Computed values

When the point defect Ni_Zr in baddeleyite (zirconia) (charge +2, spin 1, about C1 symmetry, nucleus: O with 3 Zr at 2.03 to 2.21 Å, 2.79 Å from the atom with the most spin) is calculated with r2SCAN on HSE06 geometries (remark: a lower, rearranged state exists; the sign means little, as η is near 1), the ¹⁷O quadrupolar coupling constant C_Q is -1.33 MHz.
When the Si_Al–Zr_Al center in α-alumina in R3̄c (charge -1, spin 1/2, about C1 symmetry, nucleus: O with 2 Al at 1.71 to 1.75 Å and 1 Zr at 2.11 Å, 2.11 Å from the atom with the most spin) is calculated with r2SCAN on HSE06 geometries (remark: this charge is never the stable one), the ¹⁷O quadrupolar coupling constant C_Q is -3.03 MHz and the Voronoi atomic spin population ρ is 0.071 electrons.
We ran DD-PBE0 on HSE06 geometries on the Si_Hf–Ti_Hf center in monoclinic hafnium oxide (charge -1, spin 1/2, about C1 symmetry, nucleus: O with 1 Ti at 2.07 Å and 3 Hf at 2.17 to 2.26 Å, 2.07 Å from the atom with the most spin) (remark: the sign means little, as η is near 1) and found that its ¹⁷O quadrupolar coupling constant C_Q is 0.75 MHz.
We ran r2SCAN on HSE06 geometries on the Sc_Mg–V_O center in periclase (magnesium oxide) (charge 0, spin 1/2, about C2v symmetry, nucleus: O with 6 Mg at 2.07 to 2.11 Å, 4.61 Å from the atom with the most spin, mean of 2 alike) and found that its ¹⁷O quadrupolar coupling constant C_Q is -0.12 MHz and its Voronoi atomic spin population ρ is -0.003 electrons.
When the Ga_Si–Liᵢ center in alpha-quartz silica in P3₂21 (charge +1, spin 1/2, about C1 symmetry, nucleus: O with 1 Si at 1.70 Å and 1 Ga at 1.93 Å, with the most spin) is calculated with r2SCAN on HSE06 geometries (remark: HSE06, which gave the structure, may spread the hole too far), the ¹⁷O quadrupolar coupling constant C_Q is -10.2 MHz and the Voronoi atomic spin population ρ is 0.691 electrons.